First-principles data

| Crystal | Symmetry | System | Method | Result |
|---|---|---|---|---|
| HfZrO4 | Pmn21 | -1.5% uniaxial strain along [100] | PBEsol | energy relative to the unstrained cell 1.965 meV/atom; uniaxial stress, positive in tension -4.290 GPa |
| TaPd6Sb | P4/mmm | - | PET-OMAD-S (machine-learned potential) | elastic constant C44 84.20 GPa; Poisson's ratio (Hill average) 0.357; longitudinal speed of sound in a polycrystal 4.535 km/s; transverse speed of sound in a polycrystal 2.138 km/s; elastic Debye temperature 287.6 K |